{"compound": "monoclinic aluminum bismuth selenide (AlBiSe2)", "space_group": "C2/c, monoclinic", "method": "r²SCAN", "calculated VBM–CBM gap [eV]": 0.0}
{"compound": "orthorhombic ordered W0.25Mo0.75", "space_group": "Immm, orthorhombic", "method": "HSE", "calculated VBM–CBM gap [eV]": 0.0}
{"compound": "zinc-blende beryllium selenide", "space_group": "F-43m, cubic", "system": "+1.5% shear deformation between [001] and [110]", "expt.": "unstrained BeSe (adamantine, F-43m): band gap = 4.3 eV (300 K)", "method": "DD-RSH-CAM", "calculated VBM–CBM gap [eV]": 3.9}
{"compound": "trigonal Al2B2P3As", "space_group": "P3m1, trigonal", "method": "HSE", "calculated VBM–CBM gap [eV]": 0.7}
{"compound": "triclinic Cs2InBiIBr5", "space_group": "P1, triclinic", "method": "HSE", "calculated VBM–CBM gap [eV]": 1.1}
{"compound": "SnTe", "space_group": "Cmc21", "expt.": "SnTe (phase not stated): band gap = 0.3 eV (4.2 K, direct, band order inverted at L)", "method": "HSEsol", "calculated VBM–CBM gap [eV]": 0.5}
{"compound": "orthorhombic Al4N3Sb", "space_group": "Pmm2, orthorhombic", "system": "in the Al4N3As lattice", "method": "HSE", "calculated VBM–CBM gap [eV]": 0.0}
{"compound": "orthorhombic sodium tetraselenophosphate (Na3PSe4)", "space_group": "Pmn2_1, orthorhombic", "system": "in the Ag3PSe4 lattice", "method": "GW (G₀W₀@r2SCAN)", "calculated VBM–CBM gap [eV]": 3.1}
{"compound": "rhombohedral dimolybdenum nitride (Mo2N)", "space_group": "R-3m, rhombohedral", "expt.": "Mo2N (phase not stated): band gap = 0 eV (a metal, no gap)", "method": "r²SCAN", "calculated VBM–CBM gap [eV]": 0.0}
{"compound": "tetragonal calcium rhodium gallium silicide (CaRh2GaSi)", "space_group": "I4mm, tetragonal", "system": "at 5 gigapascals", "method": "OFR2", "calculated VBM–CBM gap [eV]": 0.0}
{"compound": "triclinic CuAgIn2Se2Te2", "space_group": "P1, triclinic", "method": "TPSSh", "calculated VBM–CBM gap [eV]": 0.6}
{"compound": "CdI2-type silicon disulfide", "system": "+1.2% shear deformation between [11-20] and [0001]", "method": "HSE", "calculated VBM–CBM gap [eV]": 2.2}